{"compound": "CsNi8Bi8", "space_group": "P4/m", "method": "r2SCAN+rVV10", "remark": "the magnetic order is undecided", "site magnetic moment (max.) [Bohr magnetons]": 0.42}
{"compound": "Sr3Bi2", "space_group": "P-3m1", "method": "r2SCAN+rVV10", "theoretical density [g cm⁻³]": 5.65, "crystal binding energy relative to isolated atoms [eV atom⁻¹]": 3.28}